compound & symmetry & functional & electronic DOS in a window of about ±0.2 eV centered on the Fermi energy [states/eV per atom] \\
\hline
AgIn2LaBi2 & P-3m1 & r2SCAN & 0.551 \\